Simulation summary

* 1,3-dimethylimidazol-2-ylidene adsorbed on Co(0001), with a full layer of H in fcc hollows, molecularly adsorbed at 1.19 per nm²: rev-vdW-DF2 (remark: at best metastable, as a reacted form is lower in r2SCAN+rVV10; a bond of the surface opens) shortest interfacial C-Co bond, adsorbate C to substrate Co 1.97 Å
* CH3CH(CH2)CH3 adsorbed on the Al/Co-terminated CoAl(110) surface: rev-vdW-DF2 nearest-neighbour C_ads–Co_surf distance 2.17 Å, nearest-neighbour C_ads–Al_surf distance 2.23 Å, d_max(C-C) within the adsorbate 1.56 Å
* cyclo-CH2CH2CHCHCH adsorption structure on CoSi(100) with Co/Si surface termination: rev-vdW-DF2 nearest-neighbour C_ads–Co_surf distance 2.08 Å, nearest-neighbour C_ads–Si_surf distance 1.94 Å, d_max(C-C) within the adsorbate 1.56 Å
* CO adsorbed on a bare CoSi2(111) slab with a Si-Co-Si surface trilayer, molecularly adsorbed at 0.91 per nm²: rev-vdW-DF2 shortest interfacial C-Co bond, adsorbate C to substrate Co 1.75 Å